Compound	Case	Functional	Remark	Core-level C 1s binding-energy shift (relative to C bonded to H and 2 C in gaseous benzaldehyde, 1.39 and 1.39 Å from its heavy neighbours, after adding the adsorbate-free surface's work function) [eV]
bare (0001)-oriented ruthenium surface	C atom (bonded to H and 2 C, and to Ru of the surface; one of 5 alike) of intact adsorbed benzaldehyde, coverage 0.99 per nm²	RPBE ΔSCF on r²SCAN+rVV10 geometries	not checked against measurements	-1.49